Calculated properties

Calculations on the reaction [C5H7O2]* + Mo(NMe2)4 → NMe2* + [C5H7O2]Mo(NMe2)3* (Mo(NMe2)4 = tetrakis(dimethylamido)molybdenum) at a full inhibitor layer of acetylacetone (enol) (bound by Hacac + OH* → C5H7O2* + H2O; 3.6 per nm²) on a-Al$_2$O$_3$ slab with 7.2 surface OH per nm² (surface cell area 1.11 nm², p = 10 Pa) with transition-state theory on rev-vdW-DF2//r2SCAN+rVV10 (remark: not checked against measurements; a higher saddle may lie on the way; from a constrained structure, not a true saddle; in the adsorbed product the ligand only bridges to the surface; one patch of a glass that a learned potential made; the product can fall back, so it assumes a further step that takes 1 s; the slab has a lower form; with estimated vibrations) yield a log10 of the net rate per site in s⁻¹ at 150 °C, for this reaction in the absence of competing ones of -36.4, a log10 of the net rate per site in s⁻¹ at 250 °C, for this reaction in the absence of competing ones of -32.9 and a log10 of the net rate per site in s⁻¹ at 350 °C, for this reaction in the absence of competing ones of -30.6.
With HSE06 on r2SCAN geometries, we obtain for F-43m 3C-SiC with Al impurities filling 3.12% of the Si sites (N_Al = 1.5×10²¹ cm⁻³) (periodic charge-neutral doping, pristine r2SCAN lattice constants, SOC not included) (remark: not checked against measurements) an energy of the VBM above the Fermi level for the undoped host at the same hole concentration, assuming rigid bands of 0.164 eV and a DOS at the Fermi level in the rigid-band approximation (undoped host, same hole density) of 1.3e+22 per eV per cm³.
Calculations on Heusler Ni$_2$VAl (after r2SCAN structural relaxation) with r2SCAN (remark: the lattice has imaginary phonons at 295 K in one or more functionals) yield a v$_F$ (Fermi-surface average) of 2.86 ×10⁵ m/s.
Calculations on a Ga$_\text{Si}$-N$_\text{O}$ pair in low quartz (silica) (charge -1, spin 1/2, about C1 symmetry, nucleus: N with 1 Si at 1.69 Å and 1 Ga at 1.87 Å, part of the defect and with the most spin) with r2SCAN on HSE06 geometries yield a ¹⁴N NQCC of 5.61 MHz and a local spin population from Voronoi analysis of 0.899 electrons.
Calculations on gaseous NbF4 (name: niobium tetrafluoride) with ωB97M-V//ωB97X-D3(BJ) (remark: spin-contaminated) yield an energy of the optimised anion relative to the vertically formed anion of -1.03 eV.
With HSE06 ΔSCF on r2SCAN geometries, we obtain for an In atom (neighbours O at 2.04, 2.12, 2.23 and 2.28 Å; H at 1.86 Å; nearest metal Zn at 3.09 Å; 1.86 Å from the defect) at an O vacancy holding two H (charge 0; as two H on metals; the missing O was bonded to 3 In and 1 Zn; nearest metals In at 1.9 Å, In at 2.5 Å, In at 2.5 Å, Zn at 2.6 Å and In at 3.6 Å) in a-In–Ga–Zn–O with cation ratio In:Ga:Zn = 5:1:3 (remark: not checked against measurements; a learned potential made the glass) an In 3d chemical shift in binding energy, referenced to the average of all In sites in the defect-free film of 0.32 eV.
Calculations on gaseous InH2F (name: fluorodihydridoindium) with ωB97X-D3(BJ) yield an E$_{ZPE}$ of 0.372 eV.
With optB88-vdW//rev-vdW-DF2, we obtain for the surface reaction BH$_2$F_ads → BH$_2$_ads + F_ads on single-crystal Mo(110) (remark: not checked against measurements) a reaction energy at infinite separation of the adsorbed species of -0.30 eV.
With r2SCAN+rVV10, we obtain for the reaction MoF6 → MoF5* + F* (dissociative adsorption) on clean (111) surface of Al (1.10 nm² supercell) a transition-state interatomic distance of the Mo–F bond broken in the reaction of 2.44 Å and a minimum possible magnitude of the imaginary frequency at the saddle point of 73 cm⁻¹.
Calculations on HNMe2 adsorbed on bare W(110) (non-dissociative adsorption, θ = 0.88 nm⁻²) with vdW-DF2 yield a shortest bond from adsorbate N to surface W of 2.44 Å.
Calculations on the reaction CH3F* → CH3* + F* on Si-terminated tetragonal MoSi2(112) with harmonic transition-state theory on r2SCAN+rVV10//rev-vdW-DF2 (remark: the same calculation in rev-vdW-DF2 missed its lab check on barriers; a structure isn't fully relaxed) yield a log10 of the forward rate coefficient in s⁻¹ at 200 °C of 7.6, a log10 of the forward rate coefficient in s⁻¹ at 300 °C of 8.4, a log10 of the forward rate coefficient in s⁻¹ at 400 °C of 8.9, a log10 of the reverse rate coefficient in s⁻¹ per surface site at 300 °C, for unit coverages of the reacting species of -19.1 and a log10 of the reactive sticking coefficient at 300 °C of -3.8.
Calculations on the gas-phase dissociative ionization e⁻ + SiH(NH2)2 → Si(NH2)2⁺ + H + 2 e⁻ with r2SCAN-D4//ωB97X-D3(BJ) (remark: not checked against measurements) yield a thermodynamic threshold (T = 0 K) of 9.87 eV.
With PBEsol, we obtain for Sn$_\text{i}$ migration in wurtzite zinc oxide (P6$_3$mc) (path: the lowest for long-range travel within one plane, charge +2) (remark: a rival form or path lies close; not checked against measurements) a ΔV$_m$ (> 0 if the migration barrier rises under compression) of -2.2 Å³, a strain derivative of the migration barrier for biaxial strain in the (001) plane (tensile positive) of 43 meV/%, a lower limit over orientations of the slope of hopping barrier versus tensile strain, uniaxial loading along [100] of -1 meV/% and a highest change in migration barrier per unit tensile strain over all orientations, uniaxial stress along [100] of 36 meV/%.
With r2SCAN ΔSCF on HSE06 geometries, we obtain for a Si atom (bonded to 3 O at 1.62 to 1.64 Å and 1 Si at 2.38 Å; 1.4 Å from the defect's centre; 3.7 Å into the amorphous SiO2 from the interface) at an O vacancy (charge 0; 5.1 Å into the amorphous SiO2 from the interface) in a stack of SiO$_2$ film on the Si(111) substrate (remark: atoms' shifts narrowly missed their lab check; one small model of the interface; the frozen core made Si's shifts 12% too large in test molecules) a Si 2p binding energy shift with respect to the same atom without the defect of -0.65 eV.
Calculations on dissociative electron capture by gaseous MoF$_5$(OH) to form the MoF$_5$⁻ anion and neutral OH with ωB97M-V//ωB97X-D3(BJ) (remark: not checked against measurements) yield a thermodynamic threshold (T = 0 K) of -0.70 eV.
Calculations on the reaction [C4H9S]* + Ru(tmm)(CO)3 → [C4H9S]Ru(tmm)(CO)2* + CO (Ru(tmm)(CO)3 = tricarbonyl(trimethylenemethane)ruthenium) at a full inhibitor layer of butanethiol (bound by BuSH + OH* → C4H9S* + H2O; 5.2 per nm²), less one molecule per cell, on a-InGaZnO$_4$ slab with 6.9 surface OH per nm² (surface cell area 1.16 nm², p = 10 Pa) with transition-state theory on HSE06-D3(BJ)//r2SCAN+rVV10 (remark: not checked against measurements; an unconfirmed saddle; one patch of a glass that a learned potential made; the separated products may be too high; the slab has a lower form; with estimated vibrations) yield a log10 of the net rate per site in s⁻¹ at 150 °C, for this reaction in the absence of competing ones of -23.3, a log10 of the net rate per site in s⁻¹ at 250 °C, for this reaction in the absence of competing ones of -19.0 and a log10 of the net rate per site in s⁻¹ at 350 °C, for this reaction in the absence of competing ones of -16.1.
Calculations on the conversion of adsorbed CH$_3$C(O)$_2$CHC(CH)O and adsorbed oxygen into adsorbed CH$_3$C(O)$_2$CC(CH)O and adsorbed OH on Ru(10$\bar{1}$5) with harmonic transition-state theory on RPBE//rev-vdW-DF2 yield a 200 °C forward rate constant per site at unit coverages, log10(k/s⁻¹) of -6.1, a 300 °C forward rate constant per site at unit coverages, log10(k/s⁻¹) of -2.7, a 400 °C forward rate constant per site at unit coverages, log10(k/s⁻¹) of -0.3 and a log10 of the reverse rate coefficient in s⁻¹ per surface site at 300 °C, for unit coverages of the reacting species of -1.7.
With r2SCAN-D4/SMD//B3LYP-D4, we obtain for the aqueous cleavage of the Si-O bond of Si(OH)F2-OH by water (3 further explicit waters, in pure water, associative path) (remark: this method missed its lab check) a Gibbs free energy of the reactant complex relative to the separated reactants at 25 °C of -1.6 kJ mol⁻¹, a ΔG‡(TS1) vs. separated reactants (Si–O formation, 25 °C) of 23.7 kJ mol⁻¹, a ΔG(INT) vs. separated reactants (adduct, 25 °C) of 12.8 kJ mol⁻¹, a ΔG(separated reactants → TS2) for Si–O bond cleavage with 2 transfers of H at 25 °C of 58.1 kJ mol⁻¹ and a ΔG of the product complex vs. separated reactants (25 °C) of -1.2 kJ mol⁻¹.
With ωB97M-V//ωB97X-D3(BJ), we obtain for the gas-phase reaction Hf(CH3O)(MeCp)2(CH3) + cyclo[CH2SiH2CH2SiH2] → Hf(CH2SiH2CH2SiH2CH3)(CH3O)(MeCp)2 (second reactant: a molecular model of a carbosilane ring of two Si; surface modeled: a low-k organosilicate) (remark: not checked against measurements; another of the model's groups binds in the highest saddle, which may lie too low) an enthalpy of activation at 298 K (singlet pathway, from separated reactants) of 170.1 kJ mol⁻¹.
With r2SCAN+rVV10, we obtain for a 2-atom Ru cluster on bare TaC(100) (lowest heaped or upright form) a minimum Ru–Ru distance within the cluster of 2.25 Å, a shortest bond length to surface C of 2.18 Å, a cluster charge by Bader (QTAIM) partitioning of -0.24 e, a net Hirshfeld spin moment of the cluster of 2.7 Bohr magnetons and a cluster–support adhesion energy, E$_{adh}$ (gas-phase cluster fixed in the adsorbed geometry as reference, positive for binding) of 3.98 eV.
With HSE06 on r2SCAN geometries, we obtain for germanium-doped R3m InGaZnO$_4$ with a dopant concentration of 1.4×10²¹ cm⁻³ (11.1% of the indium sites) (crystal with separate Ga and Zn layers, neutral dopants in a periodic supercell, undoped r2SCAN lattice parameters, without SOC) (remark: not checked against measurements) a ratio of free-electron concentration to dopant concentration of 1 and a calculated intrinsic band gap of the host material of 2.995 eV.
Calculations on Si-terminated IrSi(011) with one Si atom in the surface plane replaced by Ti (lattice constants ordered b < a < c) with r2SCAN+rVV10 on rescaled rev-vdW-DF2 geometries (remark: the same calculation in rev-vdW-DF2 missed its lab check on pure metals; reference state: a whole plane shifted sideways, so it may depend on the slab's size) yield a seg. energy (ref. like site at depth 4.5 Å, negative favors this site) of -0.08 eV.
With B2GP-PLYP-D3(BJ)//ωB97X-D3(BJ), we obtain for InCl(OSiH$_3$)⁻ formation by electron attachment to gas-phase InCl$_2$(OSiH$_3$) with loss of a neutral chlorine atom (remark: not checked against measurements) a thermodynamic threshold (T = 0 K) of 0.30 eV.
Calculations on a freestanding (001)-oriented monoclinic HfO$_2$ (P21/c) thin film with a thickness of 6 cation layers (surface loading of 3 H$_2$O for every 26 Å² of each face) with HSE06 on r2SCAN+rVV10 geometries (remark: not checked against measurements; some molecules are loosely bound and turn easily; sensitive to the arrangement of H; the k-mesh can miss a band edge) yield an ionisation potential averaged over the two faces of 7.82 eV, an electron affinity χ (two-surface average) of 2.03 eV and a calculated band gap (counting any surface states) of 5.8 eV.